Simulation summary

Task: estimate the Boltzmann equation in the hybrid HSE06 result for Cu3 Ge1 Nb1 O11 Ta2 in C2/c (temperature: 400).
Answer: direction-averaged lattice thermal conductivity κ_lat at 400 K from the HSE06 phonon BTE 1.94 W/m-K, mean frequency-normalised phonon linewidth at 400 K from HSE06 Boltzmann transport 6.37 % and off-diagonal fraction κOD/κL at 400 K from phonon Boltzmann transport at the HSE06 level 43.02 %

Q: What does r2SCAN, with independent particles give for Al12 Er3 Ru4 in P6₃/mmc (gap: HSE06, wavelength: 365, period: 100, width: 30, height: 150)?
A: The film refractive index at 365 nm is 2.57 and the imaginary part of the film's refractive index at 365 nm is 2.47.